First-principles data

## Pt vacancy in a stack of amorphous HfO2 between Pt(111) electrodes, in the interfacial atomic layer of the electrode at interface 1, 1 O and 9 Pt nearest neighbours, areal density 9.9×10¹³ cm⁻²
r2SCAN results
remark: one site in one model; not checked against measurements
formation energy at the electrode's Fermi level (against fcc Pt): 0.73 eV

## H interstitial in a metal–insulator–metal stack of amorphous Al₂O₃ with W(110) electrodes, distance to the outermost electrode plane 1.1 Å, interface 1, sheet density 8.8×10¹³ cm⁻²
PBEsol results
remark: one site in one model; not checked against measurements
E_f at the electrode's EF (H₂ molecule reference): -0.72 eV